Computed values

compound & system & functional & remark & ¹⁷⁷Hf Fermi contact hyperfine interaction [MHz] & axial part (A∥ − A$_{iso}$)/2 of the ¹⁷⁷Hf hyperfine tensor [MHz] \\
\hline
monoclinic hafnium oxide & Sr at the Hf position, charge -1, spin 1/2, about C1 symmetry, nucleus: Hf with 7 O at 2.03 to 2.28 Å, 3.89 Å from the atom with the most spin & r2SCAN on HSE06 geometries & this charge is never the stable one; the isotropic part lacks core polarization & 4.83 & 3.43 \\